DFT results

Q: What does DD-r²SCAN give for the point defect B$_\text{i}$ in m-hafnium(IV) oxide (M$_{tot}$ = 0 μ_B at q = +3, M$_{tot}$ = 1 μ_B at q = +2, metastable state at q = +2) (remark: one charge is never the lowest (negative U); such values missed their lab check)?
A: The reorganization energy in charge state +3, from the optimized geometry of charge state +2 is 1.22 eV, the Huang–Rhys S of the final charge state +3 after a vertical transition at the geometry of charge state +2 is 36, the effective phonon energy ħΩ in charge state +3, along the +3/+2 configuration coordinate is 29 meV and the effective phonon energy ħΩ in charge state +2, along the +3/+2 configuration coordinate is 27 meV.